Simulation summary

AlN3Sc2 [P-3m1], +2% [11-20] uniaxial strain / r²SCAN / volume: 10 Å³ per atom